hexagonal perovskite CsMgCl₃ (biaxially strained by -3% in the (0001) plane) was studied in optB88-vdW, where its atomic volume equals 26.0 Å³/atom.